{"formula": "CH3OH adsorbed on the MeCp-precovered Rh(211) surface (1.7 MeCp/nm²)", "case": "supercell area of 1.78 nm²", "xc": "rev-vdW-DF2", "remark": "the layer has a lower arrangement that the search missed", "shortest interfacial O–Rh bond, adsorbate O to surface Rh [Å]": 2.31, "C-H bond length of the adsorbed species [Å]": 1.10, "C-O bond length of the adsorbed species [Å]": 1.44, "O-H bond length of the adsorbed species [Å]": 1.00}